Calculated properties

compound & system & method & remark & Fermi-level-independent charge state in the band gap of amorphous In3GaZn2O8 [e] \\
\hline
V_O near the a-Al2O3/a-In3GaZn2O8 interface & distance to interface 1 = 3.2 Å, in a-Al2O3, Al coordination number 3 & TASK & one site in one model; shallow levels aren't counted; a lower structure may be missing & 2 \\